Computed values

[BEEF-vdW on rev-vdW-DF2 geometries] bare Ir(111), ordered monolayer of the carboxylic acid C3H6O2 (R-COOH → RCOO* + ½ H2, R = ethyl) (remark: this kind of calculation missed its lab check): packing density with the lowest energy per molecule (out of 3.93, 4.49 and 5.24) = 4.49 molecules/nm²
[r2SCAN] cubic gallium(III) arsenide, complex of a Be dopant on a Ga site and an O dopant on an As site (Be_Ga–O_As), charge 0, C3v symmetry, local vibrational mode: the 3rd highest of 3, shared by the defect's O and Be: share of the mode's kinetic energy (on a Ga 2.02 Å from the defect's O, the 3rd highest in share of 3 such) = 0.02, share of the mode's kinetic energy (on an As 2.21 Å from the defect's Be, the 3rd highest in share of 3 such) = 0.02, angle of the motion from a ⟨111⟩ direction (for the defect's Be) = 0 degrees
[binary-encounter-Bethe (BEB) theory on Hartree-Fock orbitals with an ωB97M-V threshold] gaseous Y(iPr-fmd)3, name: tris(N,N'-diisopropylformamidinato)yttrium (remark: not checked against measurements): total electron-impact ionization cross section at 50 eV = 64.6 Å², total electron-impact ionization cross section at 70 eV = 69.2 Å², total electron-impact ionization cross section at 100 eV = 67.8 Å², total electron-impact ionization cross section at 200 eV = 54.3 Å², total electron-impact ionization cross section at 500 eV = 32.0 Å², total electron-impact ionization cross section at 1000 eV = 19.4 Å²
[r2SCAN-D4/SMD//B3LYP-D4] aqueous-phase scission of the germanium–oxygen bond in GeH(SiH3)2-OH (a molecular model for SiGe) by the HF2⁻ ion, 3 further explicit waters, etchant at 1 mol/L, associative path (remark: this method missed its lab check; the change with temperature is unreliable): log10 of the Eyring rate per bond in s⁻¹ (80 °C, 1 mol/L of etchant) = 4.8
[RPBE//rev-vdW-DF2] reaction Ru(EtCp)2(g) + AlH(CH3)2(g) → RuAl(s) + 14/3 CH3CCH(g) + 5/12 C2H4(g) + 7/6 CH4(g) (remark: this method missed its lab check, putting depositions too far uphill): electronic reaction energy = 5.12 eV, reaction free energy with each gas at 1 bar (200 °C) = 1.37 eV, reaction free energy with each gas at 1 bar (300 °C) = 0.65 eV, reaction free energy with each gas at 1 bar (400 °C) = -0.06 eV
[r2SCAN ΔSCF on r2SCAN+rVV10 geometries] pristine Cu(111), C atom (bonded to H, 2 C and Ru; one of 2 alike) of intact adsorbed tricarbonyl(1,3-cyclohexadiene)ruthenium, coverage 1.14 per nm² (remark: not checked against measurements; partly dissociated, with a bond stretched by over 18%; at best metastable, as a reacted form is lower): core-level C 1s binding-energy shift (relative to C bonded to H, 2 C and Ru in gaseous Ru(chd)(CO)3, a mean over 2 such atoms, after adding the adsorbate-free surface's work function) = -1.45 eV, initial-state part of the C 1s shift (relative to C bonded to H, 2 C and Ru in gaseous Ru(chd)(CO)3, a mean over 2 such atoms, after adding the adsorbate-free surface's work function) = 0.71 eV, final-state (screening) part of the C 1s shift (relative to C bonded to H, 2 C and Ru in gaseous Ru(chd)(CO)3, a mean over 2 such atoms, after adding the adsorbate-free surface's work function) = -2.16 eV
[HSE06] orthorhombic Hf0.5Zr0.5O2(100) on amorphous SiO2, O atom (bonded to 2 Zr at 2.06 to 2.22 Å and 2 Hf at 2.11 to 2.38 Å; 2.7 Å from the defect's centre; 2.9 Å into the orthorhombic Hf0.5Zr0.5O2 from the interface) at an O vacancy (charge +2; 4.5 Å into the orthorhombic Hf0.5Zr0.5O2 from the interface) in a stack (remark: one small model of the interface; the alloy is an ordered stand-in): intrinsic-atomic-orbital (IAO) charge of O (ground state) = -0.79 e
[HISS] hexagonal lanthana (No. 164), Fe dopant on a La site (Fe_La), net spin 7 μB at charge +2 and 6 μB at charge +1 (remark: the host also self-traps holes; such values missed their lab check): vertical photoionization energy (hole release from charge +2) = 2.50 eV
[r2SCAN ΔSCF on r2SCAN+rVV10 geometries] pristine Au(111), Si atom (in C3H9Si; bonded to 3 C, and to Au of the surface) of the adsorbed product of the step SiMe3(NMe2) → SiMe3* + NMe2*, coverage 0.86 per nm² (remark: its lab check passed, but had no case like this; the real surface's full reconstruction is left out; the product may have lower forms): core-level Si 2p3/2 binding energy (from the Fermi level, calibrated to one measured line) = 99.40 eV
[HSE06 ΔSCF on r2SCAN+rVV10 geometries] clean anatase TiO2(101), I atom (bonded to Hf) of intact adsorbed HfI4, coverage 0.86 per nm² (remark: its lab check passed, but had no case like this): core-level I 3d5/2 binding energy (from the vacuum level of the adsorbate-free surface, calibrated to one measured line) = 623.70 eV
[HSE06 ΔSCF] SiO2/GaN structure with polar interfaces, Si atom (bonded to 1 H at 1.48 Å and 3 O at 1.62 to 1.63 Å; 2.6 Å from the defect's centre; 2.3 Å into the amorphous SiO2 from the interface at the Ga face (0001) of GaN) at an O vacancy (charge +2; 2.5 Å into the amorphous SiO2 from the interface at the Ga face (0001) of GaN) in a stack (remark: atoms' shifts narrowly missed their lab check; one small model of the interface; a bond of the stack has broken; this charge may be bound only by the small cell; the frozen core made Si's shifts 12% too large in test molecules): core-level Si 2p binding-energy shift (relative to the same atom without the defect) = 0.36 eV
[HSE06 on r2SCAN geometries] calcium-doped InAs (F-43m) with a dopant concentration of 5.6×10²⁰ atoms/cm³ (3.12% of the indium replaced), periodic array of neutral dopants, at the undoped r2SCAN+rVV10 lattice, no spin-orbit coupling (remark: not checked against measurements): Fermi level below the valence band edge (undoped host with as many holes in jellium) = 0.193 eV
[RPBE] threefold-coordinated Ge atom with one dangling bond and three O neighbours, near the interface between GeO2 and Ge(110), 2.0 Å into the amorphous GeO2 from interface 2, total charge 0, reaction: Ge• + H2 → Ge-H + H (remark: one path at one site in one model; an end point may not be fully relaxed; the end is hardly a minimum; not checked against measurements): reverse barrier = 0.04 eV, reaction energy (final less initial state) = 1.49 eV
[HSE06] β-silicon nitride, complex of a vacant N site and H at an interstitial site (Va_N–H_i), on the N site with 3 Si neighbours at a mean 1.73 Å, net spin 0 μB at charge +2 and 1 μB at charge +1 (remark: one charge is never the lowest (negative U)): mass-weighted displacement ΔQ between the charge states (+2/+1) = 3.49 amu^½ Å, largest displacement of an atom between the charge states (+2/+1) = 0.55 Å
[LAK on r2SCAN geometries] a-InGaZnO (In:Ga:Zn = 2:1:1), In atom (bonded to 5 O; 2.94 Å from the defect) at interstitial H (charge -1; as a hydroxyl; nearest metals Zn at 2.4 Å, Zn at 2.4 Å, Ga at 2.8 Å, In at 2.9 Å and Ga at 3.0 Å) (remark: such values missed their lab check, which had only other elements; a learned potential made the glass; it may ionize in a larger cell; metals trap two of the electrons, and in HSE06 such forms are almost never as stable as charge +1): quadrupole coupling C_Q of ¹¹⁵In = -348 MHz
[r2SCAN with half a core hole] InGaZnO4 (amorphous, quench rate = 3 K/ps), O atom (neighbours Zn at 1.88 Å (which has 4 O), Zn at 1.93 Å (4 O), Zn at 2.11 Å (4 O), In at 2.13 Å (3 O); 2.5 Å from the defect) at an O vacancy (charge 0; the missing O was bonded to 2 In and 2 Zn; nearest metals In at 1.9 Å, In at 1.9 Å, Zn at 2.2 Å, Zn at 2.3 Å and Ga at 3.4 Å), 1 eV broadening, energy scale calibrated to ZnO's measured peak (remark: not checked against measurements; a learned potential made the glass): peak cross-section of the O K-edge absorption (1st of 4 peaks) = 1.03 Mb, peak cross-section of the O K-edge absorption (2nd of 4 peaks) = 0.98 Mb, peak cross-section of the O K-edge absorption (3rd of 4 peaks) = 0.60 Mb, peak cross-section of the O K-edge absorption (4th of 4 peaks) = 0.54 Mb
[PBEsol] nickel monoaluminide (NiAl) (No. 221), atomic H_ads on the (110) face, unreconstructed, with the step along [1-11], on the vicinal (5 4 -1) surface with terraces 10.5 Å wide, one H per 9.9 Å of step, with H at the step, bonded to 1 Ni of the step's edge and 1 Al of the step's edge: height above the unrelaxed step edge (the lower of its 2 distinct values) = 0.91 Å, height above the unrelaxed step edge (the higher of its 2 distinct values) = 0.98 Å, offset from the unrelaxed step edge towards the lower terrace (the lower of its 2 distinct values) = 0.36 Å, offset from the unrelaxed step edge towards the lower terrace (the higher of its 2 distinct values) = 0.50 Å, shortest H-Ni distance (the lower of its 2 distinct values) = 1.59 Å, shortest H-Ni distance (the higher of its 2 distinct values) = 1.62 Å
[HSE06] alpha-aluminum oxide (No. 167), complex of a Ga dopant on an Al site and a Ga dopant on an Al site (Ga_Al–Ga_Al), charge -1, spin 1/2, about C1 symmetry, nucleus: O with 2 Al at 1.79 to 1.86 Å and 2 Ga at 1.99 to 2.00 Å, 2.0 Å from the atom with the most spin (remark: this charge is never the stable one): principal ¹⁷O hyperfine value (smallest in size) = -170 MHz, principal ¹⁷O hyperfine value (middle in size) = -170 MHz, principal ¹⁷O hyperfine value (largest in size) = -218 MHz, core-polarization part of the isotropic ¹⁷O hyperfine coupling = 10.0 MHz
[r2SCAN] alpha-titanium, Mn–vacancy pair (Mn_Ti–Va_Ti), in the lowest form on its migration path: local moment on the solute = 3.6 μB, change in the total moment from the defect = 2.8 μB
[BEEF-vdW on rescaled rev-vdW-DF2 geometries] Si out-diffusion at Al-terminated Al3Ta(110), 1.4 Si atoms/nm², from its most stable site 2.15 to 5 Å deep to that on the surface (remark: not checked against measurements; metastable, as a structure with a displaced host atom lies over 1 eV lower; the saddle leads to a state with a displaced host atom; not the effective barrier, as the route passes a lower minimum that would trap the atom): energy of the saddle point relative to the starting site (without zero-point energy) = 0.44 eV
[binary-encounter-Bethe (BEB) theory on G0W0 levels//ωB97X-D3(BJ)] gaseous Hf(NEt2)3, name: tris(diethylamido)hafnium (remark: not checked against measurements): peak total electron-impact ionization cross section = 50.2 Å², electron energy at the peak of the ionization cross section = 70 eV
[transition-state theory on HSE06-D3(BJ)//r2SCAN+rVV10] 2×1-reconstructed Si(100) with each dimer atom terminated by one H, reaction Si-H* + NiCp2 → Si-Ni(C5H5)* + CpH (ligand exchange on a hydrogen-ended surface), 1.18 nm² cell (remark: not checked against measurements; a spin crossing wasn't calculated; its electronic state is in doubt): log10 of the rate constant of crossing the barrier in s⁻¹ (from the adsorbed state, 100 °C) = -3.7, log10 of the rate constant of crossing the barrier in s⁻¹ (from the adsorbed state, 200 °C) = -0.3, log10 of the rate constant of crossing the barrier in s⁻¹ (from the adsorbed state, 300 °C) = 1.9, log10 of the rate constant of crossing the barrier in s⁻¹ (from the adsorbed state, 400 °C) = 3.5
[RPBE] a single Ir adatom on Hf(0001) (remark: the same calculation in r2SCAN+rVV10 missed its lab check on metal adatoms; the slab's magnetism may be an artefact): adsorption energy from the free atom (negative if bound) = -7.836 eV
[r2SCAN+rVV10] bare TiN(100), reaction B2H6 → H* + B2H5* (dissociative adsorption), 1.16 nm² cell: Bader charge of the reacting Ti atom at the transition state = 1.85 e, Bader charge of the reacting B atom at the transition state = 0.98 e, Bader charge of the reacting H atom at the transition state = -0.47 e
[LAK on r2SCAN geometries] a-InGaZnO (In:Ga:Zn = 1:2:1), O atom (bonded to 1 In, 1 Ga and 1 Zn; 3.75 Å from the defect) at interstitial H (charge +1; as a hydroxyl; nearest metals Zn at 2.3 Å, In at 2.4 Å, Ga at 2.6 Å, In at 2.6 Å and Ga at 2.8 Å) (remark: such values missed their lab check; a learned potential made the glass): quadrupole coupling C_Q of ¹⁷O = 5.07 MHz
[optB88-vdW//rev-vdW-DF2] Ru(dmbd)(CO)3* → Ru(CO)3* + dmbd* on Ru(10-15) at 5.9 CO per nm² precoverage, 1.69 nm² cell, dmbd: 2,3-dimethylbutadiene (remark: the same calculation in rev-vdW-DF2 missed its lab check on clean surfaces' barriers; the clean surface was searched harder than the layer; no saddle was found on the path): energy of the proposed path's top less that on the clean surface, both relative to the gas = 0.88 eV
[binary-encounter-Bethe (BEB) theory on G0W0 levels//ωB97X-D3(BJ)] gaseous N2O, name: nitrous oxide (remark: this method missed its lab check): peak total electron-impact ionization cross section = 4.32 Å²
[RPBE//rev-vdW-DF2] Si3H8* → SiH3SiHSiH3* + H* on Cl-precovered, Si-terminated tetragonal MoSi2(112) (8.1 Cl/nm²), 1.24 nm² cell (remark: the layer has a lower arrangement that the search missed; the surface itself rearranges; the layer rearranges into a higher form than its reference, and a lower one may exist; may include a further rebuilding of the surface): energy of the transition state relative to the gas-phase reactant = 3.03 eV, energy of the transition state less that on the clean surface, both relative to the gas = 2.33 eV
[r2SCAN-D4//ωB97X-D3(BJ)] the reactant complex of the gas-phase protolysis Ta(NH2)3I2 + NH3 → Ta(NH2)4I + HI, singlet (remark: not checked against measurements): enthalpy at 298 K relative to the separated reactants = -86.9 kJ/mol
[PBE0-D3(BJ)//ωB97X-D3(BJ)] the gas-phase addition OsO4 + H2S → OsO3(OH)(SH) (remark: not checked against measurements): reaction enthalpy at 298 K = 42.3 kJ/mol
[ωB97M-V/SMD//B3LYP-D4] first transition state in the aqueous acid hydrolysis of the Si-N bond of SiF3-NHSi(CH3)3 (a cluster model of SiCN) with H3O⁺, 3 further explicit waters, etchant at 1 mol/L, associative path; at this point: Si-O forms: Si-N Wiberg bond order (bond to the leaving group) = 0.80, intrinsic atomic orbital charge on the central Si = 2.01 e, intrinsic atomic orbital charge on the leaving N = -1.16 e, Si-O Wiberg bond order (forming bond) = 0.22
[r2SCAN molecular dynamics] tungsten disulphide (WS2), primary W recoil, 2H polytype, bonded to 6 S, 150-atom cell at 0 K, at r2SCAN+rVV10's lattice, kicked along [-1 0.52 0.48 0.11], 36° from pointing at a bonded neighbour, on a line that passes 0.9 Å from the W atom 3.0 Å ahead (remark: not checked against measurements; from the kinematics of one head-on collision with a free atom): minimum H ion energy to give the threshold recoil (for any lasting damage) = 1580 eV, minimum He ion energy to give the threshold recoil (for any lasting damage) = 410 eV, minimum B ion energy to give the threshold recoil (for any lasting damage) = 163 eV, minimum F ion energy to give the threshold recoil (for any lasting damage) = 101 eV, minimum Ar ion energy to give the threshold recoil (for any lasting damage) = 58.3 eV, minimum As ion energy to give the threshold recoil (for any lasting damage) = 41.6 eV